DFT results

When an Au interstitial (Auᵢ) in 4H-carborundum (P6₃mc) (4H polytype, charge 0, spin 1/2, about C1 symmetry, nucleus: C with 4 Si at 1.79 to 1.90 Å, 1.79 Å from the atom with the most spin) is calculated with PBEsol on HSE06 geometries (remark: this charge is never the stable one), the A_iso(¹³C) is 25.5 MHz, the anisotropic ¹³C HFC A_aniso (A∥ = A_iso + 2A_aniso) is 4.44 MHz and the Voronoi spin population of the atom is 0.046 electrons.
We ran DD-PBE0 on HSE06 geometries on a pair made of substitutional Ge and substitutional O (GeC–OC) in carbon (Fd3̄m) (charge +1, spin 1/2, about Cs symmetry, nucleus: C with 4 C at 1.48 to 1.55 Å, 1.48 Å from the atom with the most spin, mean of 2 alike) and found that its A_iso(¹³C) is -24.9 MHz, its anisotropic ¹³C HFC A_aniso (A∥ = A_iso + 2A_aniso) is 1.52 MHz and its Voronoi spin population of the atom is 0.003 electrons.